Simulation summary

Calculations on Pb3S2Se (C2/c) with r²SCAN+rVV10 yield a heat of formation of -0.7 eV atom⁻¹.
With MACE-MPA-0 (machine-learned potential), we obtain for Ca2HfTiSb4 (P2/m) (remark: without LO-TO splitting) a highest-frequency Γ mode without LO–TO splitting of 193 1/cm.
With PET-OMat-S (machine-learned potential), we obtain for tetragonal Ag-Cu-Ti compound AgCu2Ti (I-4m2, No. 119) (remark: without LO-TO splitting) a highest-frequency Γ mode without LO–TO splitting of 242 1/cm.
Calculations on rhombohedral Li3MoO3F3 (R3, No. 146) (-1% (0001) biaxial strain) with r2SCAN meta-GGA yield an atomic volume of 10 Å³/atom.
Calculations on orthorhombic Ca-Ag-Ga compound CaAg3Ga2 (Cmmm, No. 65) (+2% (001) biaxial strain) with HISS yield a mean density of states in a window of roughly ±0.2 eV centred on EF of 0.269 states/eV per atom and a mean in-plane stress σ∥ (positive = tensile) of 2.432 GPa.
With evGW0@r²SCAN, we obtain for Ag2CdGeTe2Se2 (C2) (+0.75% biaxial strain in the (100) plane) a calculated band gap Eg of 0.5 eV.
With TASK, we obtain for monoclinic PbGeSTe (Cm, No. 8) a calculated band gap Eg of 1.0 eV.
With rigid-ion Morse (force field), we obtain for monoclinic BaSr3Ca2O6 (barium strontium calcium oxide) (C2/m, No. 12) a bulk elastic modulus of 80 GPa.
Calculations on rhombohedral Ga3Al2AsSb4 (R3m, No. 160) with DFT-LDA yield a mean density of states in a window of roughly ±0.2 eV centred on EF of 0.040 states/eV per atom.
With HSE06 hybrid DFT, we obtain for hexagonal ZnNb2B6 (zinc niobium boride) (P6/mmm, No. 191) a bulk elastic modulus of 266 GPa.
Calculations on tetragonal LaCoP (lanthanum cobalt phosphide) (I41md, No. 109) (+1.6% (001) biaxial strain) with DFT (PBEsol) yield an atomic volume of 18 Å³/atom.
Calculations on tetragonal CeMnSi (cerium manganese silicide) (P4/nmm, No. 129) with DFT (PBEsol) yield a mean density of states in a window of roughly ±0.4 eV centred on EF of 1.977 states/eV per atom.
With HSE06 hybrid DFT, we obtain for tetragonal ZnInAlS4 (zinc indium aluminum sulfide) (I-4, No. 82) (+3% biaxial (100) strain at constant perpendicular cell length) a calculated band gap Eg of 3.0 eV.
Calculations on Al2InGa (P4/mmm) with r2SCAN meta-GGA (remark: doubtful: the k-mesh, or the interpolation on it, may be too coarse) yield a unit-cell parameter a of 3.010 angstrom and a unit cell dimension c of 8.340 angstrom.
Calculations on tetragonal Sr3Y2Ag2O5Se2 (I4/mmm, No. 139) with r2SCAN meta-GGA yield an atomic volume of 19 Å³/atom.
Calculations on tetragonal Ta-Ir-Co-Al compound TaIrCoAl (P4mm, No. 99) with DFT (PBEsol) yield a C13 of 181.5 GPa, a C33 of 360.3 GPa, a C44 of 139.9 GPa, a ħω_p (directional average) of 5.447 eV, a bare in-plane plasma frequency ωp,ab of 5.317 eV and a free-carrier plasma energy in the c direction of 5.698 eV.